Calculations on Li2MgSe4Si (space group Pmn2_1) with r2SCAN+rVV10 yield a net magnetic moment μ of 0.00 μB per atom.
Calculations on Hf2Rh3Sm (space group P4/mmm) with r²SCAN (remark: 4f moments left out) yield a net magnetic moment μ of 0.00 μB per atom.
With r²SCAN, we obtain for In3CrO6 (space group Ia-3) a net magnetic moment μ of 0.00 μB per atom.
With r2SCAN+rVV10, we obtain for F2N5PS3 (space group R3m) a net magnetic moment μ of 0.00 μB per atom.